With r²SCAN, we obtain for orthorhombic Pt<sub>2</sub>CoGe in Fmmm, orthorhombic a ⟨q<sub>Bader</sub>⟩(Pt) of -0.54 e, a ⟨q<sub>Bader</sub>⟩(Co) of 0.45 e and a ⟨q<sub>Bader</sub>⟩(Ge) of 0.64 e.
With r²SCAN, we obtain for HfZrPd2Au2In2 in P-4m2 a ⟨q<sub>Bader</sub>⟩(Hf) of 1.78 e, a ⟨q<sub>Bader</sub>⟩(Zr) of 1.70 e, a ⟨q<sub>Bader</sub>⟩(Pd) of -0.96 e, a ⟨q<sub>Bader</sub>⟩(Au) of -1.21 e and a ⟨q<sub>Bader</sub>⟩(In) of 0.43 e.